When monoclinic RuCo4Cu (C2/m, monoclinic) is calculated with DFT (PBE), the a is 8.477 Å, the lattice parameter b is 2.552 Å, the unit-cell parameter c is 7.088 Å, the theoretical density is 9.569 g/cm³, the nearest-neighbor distance averaged over all atoms is 2.500 Å and the interaxial angle β in the conventional cell is 115.0 degrees.
When CaCu5-type YCo5 ((0001)-plane biaxial strain: +1.5%) is calculated with DFT (PBEsol), the a is 4.911 Å, the unit-cell parameter c is 3.849 Å, the theoretical density is 7.924 g/cm³, the nearest-neighbor distance averaged over all atoms is 2.464 Å, the smallest first-neighbour distance of yttrium is 2.835 Å and the maximum first-shell Y–neighbour separation r_max is 3.120 Å. In the lab, unstrained YCo5 (CaCu5 type, P6/mmm) shows a = 4.94, c = 3.98 Å. In the lab, unstrained YCo5 (P6/mmm) shows a density of 7.69 g/cm³ (approximate).